When the reaction [C6H13BO2]* + Ru(tmm)(CO)3 → [C6H13BO2]Ru(tmm)(CO)2* + CO (Ru(tmm)(CO)3 = tricarbonyl(trimethylenemethane)ruthenium) at a full inhibitor layer of pinacolborane (bound by HBpin → HBpin*; 2.2 per nm²), less one molecule per cell, on bare TiN(100) (1.78 nm² cell, gas at 10 Pa) is calculated with transition-state theory on r2SCAN+rVV10 (remark: not checked against measurements; from a constrained structure, not a true saddle; its electronic state is in doubt; with estimated vibrations), the log10 of the prefactor of the reaction from the adsorbed state in s⁻¹ (250 °C) is 13.1 and the log10 of the rate constant of the reaction from the adsorbed state in s⁻¹ (250 °C) is -12.6.
When the reaction [C2H5O]* + Hf(NEtMe)4 → NEtMe* + [C2H5O]Hf(NEtMe)3 (Hf(NEtMe)4 = tetrakis(ethylmethylamido)hafnium) at a full inhibitor layer of ethanol (bound by EtOH + OH* → C2H5O* + H2O; 5.9 per nm²), less one molecule per cell, on a-HfO2 with an OH site density of 6.7 sites/nm² (1.19 nm² supercell, gas pressure 10 Pa) is calculated with transition-state theory on HSE06-D3(BJ)//r2SCAN+rVV10 (remark: not checked against measurements; crowded by its periodic images; from a constrained structure, not a true saddle; one patch of a glass that a learned potential made; with estimated vibrations), the Arrhenius activation energy of the reaction from the adsorbed state (250 °C) is 2.19 eV and the log10 of the rate constant of the reaction from the adsorbed state in s⁻¹ (250 °C) is -9.1.